compound	system	method	remark	quadrupole coupling constant C_Q of ¹¹⁵In [MHz]
amorphous InGaZnO4 of low density (4.75 g/cm³)	In atom (bonded to 6 O at 2.06 to 2.56 Å), defect-free, quenched sample 1	LAK on r²SCAN geometries	such values missed their lab check, which had only other elements; a learned potential made the glass	355